Computed values

| formula | symmetry | case | theory | remark | result |
|---|---|---|---|---|---|
| MoWPt6Cu4 | I4/mmm | - | rev-vdW-DF2 | - | DOS near EF (about ±0.4 eV) 0.645 states/eV per atom |
| BaMgAu2Zn2 | P-3m1 | (10-10) surface, 15.6 Å film | HISS | - | electron work function 3.74 eV |
| CaAsP₂ | #2 | - | r²SCAN+D3(BJ) | doubtful: it includes the strain energy of another functional's geometry | formation energy -0.70 eV/atom |
| Hg₃ZnS₂Se₂ | #25 | phosphorus-for-sulfur substitution (P_S) (next to 4 Hg), 1 in every 8 substituted | r²SCAN+SOC | doubtful: it includes the strain energy of another functional's geometry | energy of substitution 1.30 eV |
| InSeO₃F(001) surface | #2 | 13.1 Å thick film | WC | - | E_vac − E_VBM 6.81 eV |
| MgBeZn₂Te₄(112̄0) surface | #156 | 8.5 Å thick film | PBEsol | - | surface energy 0.27 J/m² |
| HfFe5 | F-43m | Sc substituting for Hf, 1 in 4 | PBEsol+DMFT | - | largest long-lived d-shell local moment in the paramagnetic state 2.344 μ_B; largest unscreened (instantaneous) d-shell local moment 2.661 μ_B |
| Zn₄S₃Te | #160 | - | r2SCAN | - | lattice parameter along the a axis 3.942 angstrom; lattice constant c 77.34 angstrom |
| FeCo₅Zn₂(100) surface | #139 | 5.9 Å thick film | PET-OMat-S (machine-learned potential) | - | surface energy 1.95 J/m² |
| SrPb4Se5 | Immm | - | HSE06 | - | calculated minimum direct energy gap 1.418 eV |
| GaAlP₂ | #156 | neutral aluminum vacancy defect (Vac_Al) (site 3 of 4), 48-atom supercell | LDA | doubtful: the moment doesn't fit the electron count, so bands are partly filled on this k-mesh | net magnetic moment of the simulation cell (spin only) 1.205 μ_B; max. atomic spin moment ms 0.455 μ_B |
| BaGa₂Si₂ | #63 | - | rev-vdW-DF2 | - | DOS near EF (about ±0.2 eV) 0.163 states/eV per atom |
| Sr2Cu2ZnO2S2 | I4/mmm | (100) surface, 7.9 Å film | vdW-DF-cx | - | E_vac − E_VBM 3.96 eV |
| Sc₆MoO₁₂ | #148 | manganese-for-scandium substitution (Mn_Sc), 1 in every 18 substituted | r²SCAN+rVV10 | doubtful: it includes the strain energy of another functional's geometry | energy of substitution 4.70 eV |
| ZnAl3 | C2/m | - | PET-OMat-S (machine-learned potential) | - | atomic volume 16.2 Å³/atom |
| NaMg₂AlS₄(100) surface | #121 | 9.0 Å thick film | HSE06 | - | calculated minimum direct energy gap 3.063 eV |